Computed values

DFT (PBEsol) run on Ga2CS [I-42d], lattice parameters set to Al2CS values finished: m_h* (harmonic average over directions) = 0.334 m0, modulus of rigidity (Hill average) = 68.43 GPa, Hill Young's modulus E_H = 174.2 GPa, elastic stiffness constant C11 = 189.4 GPa, elastic stiffness constant C12 = 93.25 GPa